Calculated properties

## V_O defect in the vicinity of the interface between a-Al2O3 and the (11-20) surface of ZnO, 4.2 Å into the amorphous Al2O3 from interface 1, at a site bonded to 3 Al
HISS results
remark: one site in one model; one charge is only metastable; a lower structure may be missing; the same calculation in HSE06 missed its lab check
E(+2/+1) − E_V, with E_V of ZnO: 5.86 eV
E(+2/0) − E_V, with E_V of ZnO: 5.04 eV